Calculations on a Zn-on-Ge substitution in spinel Ni2GeO4 (1 out of 4) with vdW-DF yield a net spin moment of the cell of 14 μB and a largest spin moment on one atom of 1.508 μB.
With TASK, we obtain for the (001) surface of Rb2PdH2 (I4/mmm) (19.0 Å film) an ionization potential of 1.20 eV.